transition-state theory on PBE0-D3(BJ) predicts that the gas-phase reaction B(NEt2)3 + NH3 → B(NH2)(NEt2)2 + HNEt2 (remark: not checked against measurements; the barrier from the reactants' complex may be much higher) has a log10 of the pseudo-first-order rate coefficient (s⁻¹) at 200 °C under 100 Pa of the co-reactant of -10.6, a log10 of the pseudo-first-order rate coefficient (s⁻¹) at 300 °C under 100 Pa of the co-reactant of -8.3 and a log10 of the pseudo-first-order rate coefficient (s⁻¹) at 400 °C under 100 Pa of the co-reactant of -6.6.
ωB97M-V/SMD//B3LYP-D4 gives HF2⁻-mediated Si–O bond scission in the SiO2 model cluster Si(OH)F2-OSiH3 in water (2 further explicit waters, etchant at 1 mol/L, associative path) (remark: this method missed its lab check) an activation free energy at 25 °C (largest rise from the reactants or any earlier minimum) of 39.4 kJ/mol and a log10 of the reaction rate per bond in 1/s from the Eyring equation at 25 °C with 1 M etchant of 5.9.
r²SCAN+rVV10 gives the reaction O-Ta(NMe2)4* + H → O-Ta(NMe2)3* + HNMe2 (ligand's removal by a hydrogen atom; following O-H* + Ta(NMe2)5 → O-Ta(NMe2)4* + HNMe2; the grafted Ta is bonded to one O of the surface) on α-cristobalite SiO2(101) with 4.9 single silanols per nm² (1.63 nm² cell) (remark: not checked against measurements) an apparent activation energy (TS relative to the separated reactants) of -0.49 eV.
RPBE//rev-vdW-DF2 predicts that dissociation of adsorbed C2H4 into 2 adsorbed CH2 on Ir(111) has a reaction barrier measured from the adsorbed reactant of 1.54 eV and a transition-state energy relative to the gas-phase reactant of 0.93 eV.